NaFeSb2O6 (R3, #146) by PBEsol (remark: not the ground state; doubtful: it relaxed to a cell whose proportions differ from the given one's by over 8%) → mean atomic volume 13 Å3/atom
Sn5SiN8 (R-3m, #166) by PBEsol → formation enthalpy -0.1 eV per atom
beta-ZrSi by HISS → average DOS within approximately ±0.2 eV of the Fermi level 0.212 states/eV per atom, mean Fermi speed 5.787 10⁵ m/s
Cu2SnSTe2 (P3m1, #156) by r²SCAN (remark: doubtful) → average DOS within approximately ±0.2 eV of the Fermi level 0.637 states/eV per atom
Ag2Ni5 (I4/mmm, #139) by r2SCAN+rVV10 → average DOS within approximately ±0.2 eV of the Fermi level 0.996 states/eV per atom, degree of spin polarisation around EF -70.45 %, maximum local spin moment 0.803 Bohr magnetons
TaRh (P4/nmm) by WC → average DOS within approximately ±0.2 eV of the Fermi level 0.885 states/eV per atom
KAuSe (P4/nmm) by HSE06 → theoretical min. direct gap 0.470 eV, directional harmonic mean hole mass ⟨1/mh*⟩⁻¹ 0.328 m₀
Pd3Si4 (C2/m, #12), ε_biax = +2% in the (001) plane by PBEsol (remark: doubtful) → ΔE vs. the undeformed cell 6.417 meV/atom
SnC6Si (Amm2, #38), uniaxial strain ε = +1% along [010] by r2SCAN+rVV10 → a-axis lattice constant 2.528 Å, unit-cell parameter b 7.384 Å, unit-cell parameter c 13.53 Å, crystallographic density Dx 2.879 g/cc, average nearest-neighbor distance ⟨dNN⟩ 1.543 Å, min. Sn–1NN distance 2.215 Å
Sr2LuFeO6 (Fm-3m, #225) by PBEsol+U → theoretical band gap 0.6 eV
CBr2Se4 (Pna21, #33) by r²SCAN (remark: doubtful: it includes the strain energy of another functional's geometry) → formation enthalpy 0.1 eV per atom
NiFe2Se4 (C2/m) by r²SCAN (remark: doubtful) → min. Fe–1NN distance 2.451 Å, maximum first-shell Fe–neighbour separation r_max 3.030 Å